First-principles data

[r²SCAN] K2ZnSb(SH)S3 (P-1): pressure coefficient of the band gap dE_g/dP = -34.6 meV/GPa, calculated bandgap volume deformation potential αV = 0.75 eV, calculated derivative of the smallest direct gap with respect to ln V = 0.47 eV, incompressibility K = 21.7 GPa
[r²SCAN+U] CaMgMnO4F (C2/c): pressure coefficient of the band gap dE_g/dP = 10.9 meV/GPa, calculated bandgap volume deformation potential αV = -0.97 eV, calculated derivative of the smallest direct gap with respect to ln V = -1.14 eV, d ln μ/d ln V of the magnetic moment μ = 0.12, incompressibility K = 89.1 GPa